DFT results

Crystal & Space group & Case & Functional & Remark & Result \\
\hline
trigonal CdMgSSe & P3m1, no. 156 & -1.5% biaxial strain in the (0001) plane & DD-PBE0 & - & computed minimum direct band gap 2.514 eV \\
trigonal Ga$_3$InP$_2$As$_2$ & P3m1, no. 156 & at 1 GPa & vdW-DF2 & without LO-TO splitting & maximum zone-center phonon frequency (no LO-TO splitting) 329 1/cm \\